1. ZrO2(-111) (monoclinic, hydroxylated, bridging OH at 4.5 nm⁻²), C atom (in C5HF6O2; bonded to O and 2 C; one of 2 alike) of reacted hexafluoroacetylacetone (enol) (split into C5HF6O2 (on Zr) and H (on O)), at a coverage of 0.75/nm²: HSE06 ΔSCF on r2SCAN+rVV10 geometries (remark: not checked against measurements; other products may be lower; less sure, as electrons probably drifted into a level that the hole pulls down) core-level C 1s binding-energy shift (relative to C bonded to O and 2 C in gaseous Hhfac, a mean over 2 such atoms) -1.58 eV
2. silanol-terminated SiO2 (α-cristobalite, (101) face) with 4.9 single ≡Si–OH sites per nm², C atom (in C8H19HfN2O2; bonded to 2 H, N and C; one of 2 alike) of the adsorbed product of the step O-Hf(NEtMe)3* + AcOH → O-Hf(NEtMe)2(OAc)* + HNEtMe (earlier: Hf(NEtMe)4 binds at O-H and loses NEtMe as HNEtMe), at a coverage of 0.61/nm²: r2SCAN ΔSCF on r2SCAN+rVV10 geometries (remark: not checked against measurements; the product may have lower forms) core-level C 1s binding-energy shift (relative to C bonded to 2 H, N and C in gaseous Hf(NEtMe)4) -0.26 eV, initial-state part of the C 1s shift (relative to C bonded to 2 H, N and C in gaseous Hf(NEtMe)4) 0.33 eV, final-state (screening) part of the C 1s shift (relative to C bonded to 2 H, N and C in gaseous Hf(NEtMe)4) -0.59 eV
3. surface-hydroxylated anatase TiO2(001) (4.7 OH_t/nm²), C atom (bonded to 3 H and N; one of 4 alike) of intact adsorbed SiMe2(NMe2)2, at a coverage of 0.78/nm²: HSE06 ΔSCF on r2SCAN+rVV10 geometries (remark: not checked against measurements; the real surface's full reconstruction is left out; at best metastable, as a reacted form is lower) core-level C 1s binding-energy shift (relative to C bonded to 3 H and N in gaseous SiMe2(NMe2)2) -0.48 eV
4. hydroxylated (-111) surface of monoclinic HfO2 with 2.3 terminal and 2.3 bridging OH groups per nm², C atom (in C9H21O3Ti; bonded to 3 H and C; one of 6 alike) of the adsorbed product of the step O-H* + Ti(OiPr)4 → O-Ti(OiPr)3* + iPrOH, at a coverage of 0.76/nm²: PBEsol ΔSCF on r2SCAN+rVV10 geometries (remark: not checked against measurements; the product may have lower forms) core-level C 1s binding-energy shift (relative to C bonded to 3 H and C in gaseous Ti(OiPr)4) -0.38 eV
5. bare (110)-oriented molybdenum surface, C atom (bonded to 3 H and C; C-C 1.51 Å) of intact adsorbed Ru(EtCp)2, at a coverage of 0.89/nm²: r2SCAN ΔSCF on r2SCAN+rVV10 geometries (remark: not checked against measurements; partly dissociated, with a bond stretched by over 18%) core-level C 1s binding-energy shift (relative to C bonded to 3 H and C in gaseous Ru(EtCp)2, after adding the adsorbate-free surface's work function) -0.78 eV, initial-state part of the C 1s shift (relative to C bonded to 3 H and C in gaseous Ru(EtCp)2, after adding the adsorbate-free surface's work function) 1.61 eV, final-state (screening) part of the C 1s shift (relative to C bonded to 3 H and C in gaseous Ru(EtCp)2, after adding the adsorbate-free surface's work function) -2.39 eV
6. bare (111)-oriented iridium surface, C atom (bonded to H, 2 C and Ir; one of 5 alike) of intact adsorbed (1,5-cyclooctadiene)(ethylcyclopentadienyl)iridium, at a coverage of 0.63/nm²: PBEsol ΔSCF on r2SCAN+rVV10 geometries (remark: not checked against measurements; partly dissociated, with a bond stretched by over 18%) core-level C 1s binding-energy shift (relative to C bonded to H, 2 C and Ir in gaseous Ir(EtCp)(cod), a mean over 5 such atoms, after adding the adsorbate-free surface's work function) -0.43 eV
7. clean Si(111)(2×2), adatom–rest-atom model, C atom (in CH3; bonded to 3 H, and to Si of the surface) of reacted AlMe3 (split into C2H6Al (on Si) and CH3 (on Si)), at a coverage of 0.65/nm²: PBEsol ΔSCF on r2SCAN+rVV10 geometries (remark: not checked against measurements; the real surface's full reconstruction is left out; other products may be lower) core-level C 1s binding-energy shift (relative to C bonded to 3 H and Al in gaseous AlMe3) -0.94 eV
8. bare Cu(111), C atom (in C10H14CuO4; bonded to 3 H and C; one of 4 alike) of the adsorbed product of the step Cu(acac)2 → Cu(acac)* + acac*, coverage 1.14 per nm²: RPBE ΔSCF on r2SCAN+rVV10 geometries (remark: not checked against measurements; the product may have lower forms; the hole is probably overscreened in this small cell) core-level C 1s binding-energy shift (relative to C bonded to 4 H in gaseous CH4, after adding the adsorbate-free surface's work function) -1.37 eV
9. α-Al2O3 (0001) (hydroxylated, bridging OH: 15.3 nm⁻²), C atom (in C3H8AlO2; bonded to 3 H and C; one of 2 alike) of the adsorbed product of the step O-AlMe(OiPr)* + H2O → O-Al(OH)(OiPr)* + CH4 (earlier: AlMe2(OiPr) monomer binds at O-H and loses Me as CH4), at a coverage of 0.73/nm²: r2SCAN ΔSCF on r2SCAN+rVV10 geometries (remark: not checked against measurements; the product may have lower forms) core-level C 1s binding-energy shift (relative to C bonded to 3 H and C in gaseous AlMe2(OiPr)) -1.67 eV, initial-state part of the C 1s shift (relative to C bonded to 3 H and C in gaseous AlMe2(OiPr)) -0.80 eV
10. distorted cubic TaN(100) without adsorbates, C atom (bonded to 3 H and C) of intact adsorbed EtCOOH, at a coverage of 0.65/nm²: RPBE ΔSCF on r2SCAN+rVV10 geometries (remark: not checked against measurements; the thin slab distorts; the surface is metastable, as it has a lower form; the slab is probably too thin, so it may be 0.4 eV off; at best metastable, as a reacted form is lower) core-level C 1s binding-energy shift (relative to C bonded to 3 H and C in gaseous EtCOOH, after adding the adsorbate-free surface's work function) -1.88 eV
11. AlN (10-10) face with all top aluminum sites singly occupied by NH2 and all top nitrogen sites singly occupied by hydrogen, C atom (bonded to 3 H and N; one of 8 alike) of intact adsorbed Hf(NMe2)4, at a coverage of 1.08/nm²: HSE06 ΔSCF on r2SCAN+rVV10 geometries (remark: not checked against measurements) core-level C 1s binding-energy shift (relative to C bonded to 3 H and N in gaseous Hf(NMe2)4, a mean over 8 such atoms) -1.43 eV
12. Ti3AlC(001)/a-HfO2/Ti3AlC(001) stack, C atom (bonded to 6 Ti at 2.08 to 2.13 Å; 3.0 Å from the defect's centre; 2.0 Å into the electrode from the electrode's outer plane) at interstitial O (4.0 Å into the electrode from the electrode's outer plane) in a stack: r2SCAN ΔSCF (remark: atoms' shifts narrowly missed their lab check; one small model of the interface; the stack's own moments are left out) core-level C 1s binding-energy shift (relative to the same atom without the defect) 0.02 eV
13. diamond (C), substitutional Tc, charge -1, atom: C with 3 C at 1.50 Å and 1 Tc at 1.82 Å, 1.8 Å from the defect: PBEsol ΔSCF on r2SCAN geometries (remark: such values missed their lab check; one k-point can split like atoms by about 0.3 eV) core-level C 1s binding-energy shift (relative to the perfect crystal) -2.67 eV
14. SiO2 on 4H-SiC(1-100), C atom (bonded to 1 O at 1.44 Å and 3 Si at 1.90 to 1.93 Å; 2.5 Å from the defect's centre; 0.1 Å into the 4H-SiC from the interface) at interstitial H (charge +1; 2.1 Å into the 4H-SiC from the interface) in a stack: PBEsol ΔSCF on HSE06 geometries (remark: atoms' shifts narrowly missed their lab check; one small model of the interface) core-level C 1s binding-energy shift (relative to the mean line inside the 4H-SiC without the defect) 2.52 eV, initial-state part of the C 1s shift (relative to the mean line inside the 4H-SiC without the defect) 2.30 eV, final-state (screening) part of the C 1s shift (relative to the mean line inside the 4H-SiC without the defect) 0.22 eV
15. 4H-SiC, pair made of Si on the C site and a N-for-C substitution, 4H polytype, charge -1, on the C site with 4 Si at 1.89 Å and the C site with 4 Si at 1.88 to 1.90 Å, atom: C with 4 Si at 1.85 to 1.90 Å, 3.0 Å from the defect: r2SCAN ΔSCF (remark: such values missed their lab check) core-level C 1s binding-energy shift (relative to the same site in the perfect crystal) -0.83 eV, core-level C 1s binding-energy shift (relative to the mean over C's sites in the perfect crystal) -0.86 eV, initial-state part of the C 1s shift (relative to the same site in the perfect crystal) -0.66 eV, final-state (screening) part of the C 1s shift (relative to the same site in the perfect crystal) -0.17 eV
16. hydroxylated β-Ga2O3(010) at a terminal OH coverage of 5.8 nm⁻² and a bridging OH coverage of 5.8 nm⁻², C atom (in C4H10Ga; bonded to 3 H and C; C-C 1.54 Å) of the adsorbed product of the step O-H* + GaEt3 → O-GaEt2* + C2H6, at a coverage of 0.73/nm²: PBEsol ΔSCF on r2SCAN+rVV10 geometries (remark: not checked against measurements; the product may have lower forms) core-level C 1s binding-energy shift (relative to C bonded to 3 H and C in gaseous GaEt3) -0.86 eV
17. clean, dimerized Si0.5Ge0.5(100) with p(2x2) dimer buckling, C atom (bonded to H, 2 C and Hf; one of 5 alike) of intact adsorbed HfCp(NMe2)3, at a coverage of 0.82/nm²: r2SCAN ΔSCF on r2SCAN+rVV10 geometries (remark: not checked against measurements; one random arrangement of the alloy; partly dissociated, with a bond stretched by over 18%; at best metastable, as a reacted form is lower) core-level C 1s binding-energy shift (relative to C bonded to H, 2 C and Hf in gaseous HfCp(NMe2)3) -0.10 eV, initial-state part of the C 1s shift (relative to C bonded to H, 2 C and Hf in gaseous HfCp(NMe2)3) 1.22 eV, final-state (screening) part of the C 1s shift (relative to C bonded to H, 2 C and Hf in gaseous HfCp(NMe2)3) -1.32 eV
18. hydroxylated (0001) slab of wurtzite ZnO (bridging OH: 5.6 nm⁻²), C atom (in C10H14InO4; bonded to O and 2 C; one of 4 alike) of the adsorbed product of the step O-H* + In(acac)3 → O-In(acac)2* + Hacac, at a coverage of 0.92/nm²: HSE06 ΔSCF on r2SCAN+rVV10 geometries (remark: not checked against measurements; the slab has an unscreened polarization field; the product may have lower forms; less sure, as electrons probably drifted into a level that the hole pulls down) core-level C 1s binding-energy shift (relative to C bonded to O and 2 C in gaseous In(acac)3) -1.59 eV
19. amorphous Ta2O5 with 4.7 OH per nm², C atom (in CH3AlCl; bonded to 3 H and Al) of the adsorbed product of the step O-H* + AlMe2Cl → O-AlMeCl* + CH4, coverage 0.79 per nm²: HSE06 ΔSCF on r2SCAN+rVV10 geometries (remark: not checked against measurements; one small patch, and a learned potential made the glass; the surface is metastable, as it has a lower form; the product may have lower forms) core-level C 1s binding-energy shift (relative to C bonded to 3 H and Al in gaseous AlMe2Cl) -2.31 eV
20. bare β-Si3N4(0001), C atom (bonded to H and 2 C; one of 4 alike) of intact adsorbed ZrCp(NMe2)3, coverage 0.67 per nm²: HSE06 ΔSCF on r2SCAN+rVV10 geometries (remark: not checked against measurements; the surface is metastable, as it has a lower form; partly dissociated, with a bond stretched by over 18%) core-level C 1s binding-energy shift (relative to C bonded to H, 2 C and Zr in gaseous ZrCp(NMe2)3) -0.85 eV
21. bare NiSi(010), in the setting Pnma, whose b is the shortest axis, C atom (in C2H6Pt; bonded to 3 H and Pt, and to Ni of the surface) of reacted Pt(MeCp)Me3 (split into C2H6Pt (on Ni and Si), C6H7 (on Ni and Si) and CH3 (on Si)), coverage 0.89 per nm²: r2SCAN ΔSCF on r2SCAN+rVV10 geometries (remark: not checked against measurements; the thin slab distorts; the surface is metastable, as it has a lower form; other products may be lower) core-level C 1s binding-energy shift (relative to C bonded to 3 H and Pt in gaseous Pt(MeCp)Me3, after adding the adsorbate-free surface's work function) -1.19 eV, initial-state part of the C 1s shift (relative to C bonded to 3 H and Pt in gaseous Pt(MeCp)Me3, after adding the adsorbate-free surface's work function) 1.12 eV, final-state (screening) part of the C 1s shift (relative to C bonded to 3 H and Pt in gaseous Pt(MeCp)Me3, after adding the adsorbate-free surface's work function) -2.31 eV
22. bare TiN(100) surface, C atom (bonded to H, 2 C and Hf; one of 10 alike) of intact adsorbed HfCp2Cl2, at a coverage of 0.86/nm²: PBEsol ΔSCF on r2SCAN+rVV10 geometries (remark: not checked against measurements; the hole is probably overscreened in this small cell; a charge-transfer final state, so the main line may lie higher) core-level C 1s binding-energy shift (relative to C bonded to H, 2 C and Hf in gaseous HfCp2Cl2, after adding the adsorbate-free surface's work function) -2.29 eV
23. bare (111)-oriented aluminum surface, C atom (in C4H10Ga; bonded to 3 H and C; one of 2 alike) of reacted GaEt3 (split into C4H10Ga (on Al) and C2H5 (on Al)), at a coverage of 0.91/nm²: RPBE ΔSCF on r2SCAN+rVV10 geometries (remark: not checked against measurements; other products may be lower) core-level C 1s binding-energy shift (relative to C bonded to 3 H and C in gaseous GaEt3, after adding the adsorbate-free surface's work function) -1.55 eV
24. bare W(110), C atom (bonded to O and Ru, and to 3 W of the surface; one of 2 alike) of intact adsorbed tricarbonyl(1,3-cyclohexadiene)ruthenium, coverage 0.88 per nm²: r2SCAN ΔSCF on r2SCAN+rVV10 geometries (remark: not checked against measurements; partly dissociated, with a bond stretched by over 18%) core-level C 1s binding-energy shift (relative to C bonded to O and Ru in gaseous Ru(chd)(CO)3, after adding the adsorbate-free surface's work function) -3.48 eV, initial-state part of the C 1s shift (relative to C bonded to O and Ru in gaseous Ru(chd)(CO)3, after adding the adsorbate-free surface's work function) -0.08 eV, final-state (screening) part of the C 1s shift (relative to C bonded to O and Ru in gaseous Ru(chd)(CO)3, after adding the adsorbate-free surface's work function) -3.40 eV